First-principles data

Formula  Space group  Theory  Remark  Mixing energy relative to CaCuTeF and CaAgTeF in the P4/nmm structure [meV per atom]
Ca4CuAg3Te4F4  I-42m  GGA-PBEsol  -  10.25
Ca2CuAgTe2F2  P-4m2  HSE06  doubtful: it includes the strain energy of another functional's geometry  17.27
Ca4Cu3AgTe4F4  I-42m  PBEsol+D3  doubtful: it includes the strain energy of another functional's geometry  -1.493